Calculated properties

Compound; Case; Theory; Remark; Result
monolayer puckered SnS (free-standing) containing Zn_Sn; -; r2SCAN+rVV10; "depends on the cell's size; the carrier is lower when delocalised; one charge is never the lowest in HSE06 (negative U); such values missed their lab check"; "transition level above valence band (+1/0) -0.29 eV; transition level below conduction band (+1/0) 2.16 eV; transition level relative to the vacuum level (+1/0) -5.24 eV"
Ce-substituted Pca2₁ Hf0.5Zr0.5O2, 6.25% of cation sites; Hf15Zr15Ce2O64 SQS (one configuration), (001) film, in-plane strain +3% biaxial, single domain, long axis labelled 1, polarization axis labelled 3 with its sense taken from the fluorite parent; LDA; not checked against measurements; piezoelectric constant d33,f of a clamped film (along its normal) -7.96 pm/V